{"compound": "CN2Zn", "space_group": "P42/mmc", "method": "DFT-r2SCAN", "formation energy [eV/atom]": -0.1}
{"compound": "CsBa2Nb3O10", "space_group": "P4/mmm", "method": "DFT-r2SCAN", "formation energy [eV/atom]": -3.1}
{"compound": "Na2CdOsN4", "space_group": "I-42m", "method": "DFT-r2SCAN", "formation energy [eV/atom]": 0.0}
{"compound": "Ac4Al3FeO12", "space_group": "R-3m", "method": "r2SCAN+U", "formation energy [eV/atom]": -3.5}